First-principles data

Formula; Space group; Method; Remark; Formation energy per atom [eV atom⁻¹]
Ta4Ni3; P6/mmm, No. 191; PET-OMat-S (machine-learned potential); -; -0.22
Sr2CN2O; R-3m, No. 166; MS1; -; -1.51
Rb2CdF4; I4/mmm, No. 139; SevenNet-0 (machine-learned potential); -; -2.51
Cs2PtCl2Br2; Pmm2, No. 25; vdW-DF3-opt2; -; -1.46
CsKLi4LaAcAs4; Cm, No. 8; r²SCAN; -; -1.07
NiBiSe; Pmn21; SevenNet-0 (machine-learned potential); -; -0.23
CuTlGeS4; I-4, No. 82; PET-OMat-S (machine-learned potential); -; -0.27
ZnAlSbTe; R3m, No. 160; OFR2; -; -0.35
V2W3CN4; P3m1, No. 156; r²SCAN; -; -0.70
ZrNi3B; Pm-3m, No. 221; RPA@r²SCAN; -; -0.27
CaSn2Se2S; Amm2, No. 38; rev-vdW-DF2; -; -1.05
ordered SbTeSe0.25S0.75; P1, No. 1; PET-OMAD-S+D3(BJ) (machine-learned potential); -; -0.18
MoNi3; Pmmn, No. 59; SevenNet-0 (machine-learned potential); -; -0.16
CaZr2Co2; I4/mmm, No. 139; GGA-PBEsol; -; -0.08
Mo4Al3Pt; Fmm2, No. 42; GGA-PBEsol; -; -0.22
ordered Ta0.5Nb0.5Co3; P4/mmm, No. 123; HSE; doubtful: it includes the strain energy of another functional's geometry; 0.27